First-principles data

We ran DFT-PBEsol on Na₄Sb₂O₅ (No. 8) and found that its formation energy is -1.45 eV per atom.